Simulation summary

WC predicts that C14 ScFe2 (space group P63/mmc) (FM) (remark: doubtful: it includes the strain energy of another functional's geometry) has an energy of formation of -0.30 eV per atom.

PBE gives orthorhombic ordered Zr0.25Ti0.75Si (space group Pmmm) (remark: doubtful: it includes the strain energy of another functional's geometry) an energy of formation of -0.49 eV per atom.

PBEsol predicts that tetragonal Sr2HfSnO6 (space group I4/m) has an energy of formation of -2.92 eV per atom.

PET-OMAD-S (machine-learned potential) predicts that trigonal HfSi4C5 (space group P3m1) has an energy of formation of -0.13 eV per atom.

PBEsol predicts that trigonal Sn3Pb3Si2 (space group P3m1) (remark: doubtful: it includes the strain energy of another functional's geometry) has an energy of formation of 0.32 eV per atom.

vdW-DF-cx predicts that rhombohedral HfMoCN (space group R3m) (remark: doubtful: it includes the strain energy of another functional's geometry) has an energy of formation of -1.01 eV per atom.

PET-OMat-S (machine-learned potential) predicts that Co2NiSi6 (space group Cmmm) has an energy of formation of -0.44 eV per atom.

r²SCAN+rVV10 predicts that hexagonal CuC6 (space group P6/mmm) has an energy of formation of 0.39 eV per atom.

PBEsol predicts that monoclinic ordered Hf0.25Zr0.25Ti0.5N (space group C2/m) has an energy of formation of -1.88 eV per atom.

r²SCAN predicts that Nb2CAs MAX phase (space group P63/mmc) has an energy of formation of -0.79 eV per atom.

PBEsol gives rhombohedral ScIn2AlO6 (space group R3) an energy of formation of -2.48 eV per atom.

r²SCAN predicts that rhombohedral LiNbS3 (space group R-3c) (remark: doubtful: it includes the strain energy of another functional's geometry) has an energy of formation of -1.02 eV per atom.